Calculated properties

| crystal | space group | method | result |
|---|---|---|---|
| Sn2ZrO4 | #129 | r2SCAN+rVV10 | V/N 14.3 Å³ per atom |
| HfV2O5 | R-3m | r2SCAN+U | calculated minimum vertical gap between the valence and conduction bands 1.12 eV |